First-principles data

Q: What does r²SCAN give for NaAsP2S6 (R3)?
A: The formation enthalpy is -0.45 eV/atom.

Task: estimate the r²SCAN+rVV10 result for BaSnGeF (P4/nmm).
Answer: mean atomic volume 24.3 Å³ per atom

Task: estimate the r²SCAN result for Ni5PdGaTe2 (I4mm).
Answer: density 8.66 g/cm3, decomposition energy ΔEd (compound minus competing phases) 53 meV/atom, atomisation energy per atom 4.09 eV/atom and density of states at the Fermi energy 0.50 per eV per atom

Q: What does r²SCAN give for PbFCl-type barium hydride chloride?
A: The density is 4.12 g/cm3, the decomposition energy ΔEd (compound minus competing phases) is -42 meV/atom and the atomisation energy per atom is 3.75 eV/atom.
Measurements on BaHCl (P4/nmm) find a density of 4.08 g/cm³ (PbClF type, 298 K).

Task: estimate the HSE result for CsTaB2O6 (Cm).
Answer: theoretical band gap 4.91 eV

Task: estimate the GGA-PBEsol result for LiAlSi (P63mc) (wavelength: 250, thickness: 10).
Answer: reflectivity at 250 nm 75 %, plasmonic FOM (−Re ε/Im ε) at 250 nm 1.78, lightness L* 82, a* value -5, b* (yellowness/blueness) -5 and chroma C* 7

Task: estimate the HSE result for lithium telluride (Li2Te) (P-43m).
Answer: formation enthalpy -1.10 eV/atom
In experiments on Li2Te (Fm-3m), the formation enthalpy is -85 kcal/mol (298 K).

Q: What does GGA-PBEsol give for CaTbBiTe (P4/mmm) (temperature: 300)?
A: The intrinsic Seebeck coefficient S at room temperature (consensus of both scattering models) is -7 μV/K.

Task: estimate the r²SCAN+rVV10 result for lithium gallium hydride (LiGaH4) (I41/a).
Answer: formation enthalpy -0.12 eV/atom

Q: What does GGA-PBEsol give for strontium subnitride (Sr2N) (P-3m1)?
A: The magnetic moment is 0.00 μB/atom.

Task: estimate the r²SCAN result for YbRh6P4 (P-6m2).
Answer: density 9.81 g/cm3, decomposition energy ΔEd (compound minus competing phases) 39 meV/atom, atomisation energy per atom 5.33 eV/atom and density of states at the Fermi energy 0.78 per eV per atom

Task: estimate the anisotropic Eliashberg theory in PBEsol result for Li3Ga4 (P-4m2).
Answer: Tc (aniso. Eliashberg) 0.0 K